Simulation summary

Q: What does PET-OMat-S (machine-learned potential) give for CdMgSeTe (Pmm2, orthorhombic)?
A: The volume is 31.7 Å³/atom.

Q: What does DFT-r2SCAN give for face-centered cubic Ac?
A: The density of states within about 0.2 eV of the Fermi level is 1.882 states/eV per atom, the shear modulus (Hill average) is 11.22 GPa, the Young's modulus (Hill average) is 28.85 GPa, the elastic constant C11 is 31.33 GPa, the elastic constant C12 is 18.06 GPa and the elastic constant C44 is 15.94 GPa.

Task: estimate the PET-MAD-S 1.6 (machine-learned potential) result for AuGaTe2 (P3m1, trigonal) (-2% (0001) biaxial strain).
Answer: energy relative to the unstrained cell 7.300 meV/atom and mean in-plane stress, positive in tension -1.825 GPa

Task: estimate the DFT (LDA) result for BaH4Pb (P-6m2, hexagonal) (in the SrPbH4 lattice).
Answer: mean distance to the nearest neighbour 2.337 Å and mean distance from the Ba site to its 3 nearest neighbours 2.300 Å

Task: estimate the DFT-PBE result for Au3Pd3Sn2 (R3m, rhombohedral).
Answer: density 13.15 g/cm³, mean distance to the nearest neighbour 2.815 Å, lattice constant a 4.642 Å, lattice constant c 23.29 Å and mean distance from the Au site to its first shell of neighbours 2.964 Å

Q: What does PET-OMAD-S+D3(BJ) (machine-learned potential) give for a 2D sheet of BiSbSe3 (ε_biax = +0.75% in plane) (remark: without LO-TO splitting)?
A: The highest zone-center phonon frequency is 212 cm-1.

Q: What does DFT-PBE give for Ga2PAs (Pmc21) (+1.2% uniaxial strain along [010])?
A: The computed band gap is 0.74 eV.
In the lab, unstrained GaP0.5As0.5 (alloy, F-43m) shows a band gap of 2.05 eV.

Task: estimate the DFT-PBEsol result for AlGa2InSb4 (R3m, rhombohedral) (ε_[0001] = +1.5%, uniaxial).
Answer: volume 30.5 Å³/atom

Task: estimate the PET-OMat-S (machine-learned potential) result for O8V3W (Pmmm, orthorhombic) (shear strain of +4.5% between the [010] and [001] directions) (remark: doubtful: it relaxed to a cell whose proportions differ from the given one's by over 8%).
Answer: energy relative to the unstrained cell 3.502 meV/atom and shear stress 2.267 GPa

Q: What does SevenNet-l3i5+D3(BJ) (machine-learned potential) give for α-HNaO (initial space group P21/m)?
A: The formation energy is -1.39 eV/atom.
When HNaO (Cmcm) is measured, the formation enthalpy is -426.6 kJ/mol (α, 298 K).

Task: estimate the PET-OMat-S (machine-learned potential) result for AlInO6Zn3 (R3m, rhombohedral) (ε_[1-100] = -1.2%, uniaxial).
Answer: volume 11.9 Å³/atom

Q: What does PET-OMat-S+D3(BJ) (machine-learned potential) give for In3Al3P4As2 (Cm)?
A: The shear modulus (Hill average) is 35.28 GPa, the Young's modulus (Hill average) is 90.81 GPa, the Poisson's ratio (Hill average) is 0.287, the Vickers hardness (empirical estimate) is 5.327 GPa, the longitudinal speed of sound in a polycrystal is 5.366 km/s and the transverse speed of sound in a polycrystal is 2.933 km/s.